amorphous InGaZnO4 quenched at 3 K/ps, O atom (bonded to 1 In, 2 Ga and 1 Zn; 2.74 Å from the defect) at interstitial H (charge +1; as a hydroxyl; nearest metals Ga at 2.5 Å, Ga at 2.5 Å, In at 2.7 Å, In at 2.7 Å and In at 3.0 Å) by r2SCAN (remark: not checked against measurements; a learned potential made the glass; without the cell's charged background, about 0.2 eV higher per unit of positive charge; with the core hole its sign may differ) → O 1s binding energy shift without final-state effects, relative to the O average in the defect-free film 0.13 eV, defect-induced initial-state shift in the O 1s binding energy of the same atom 0.16 eV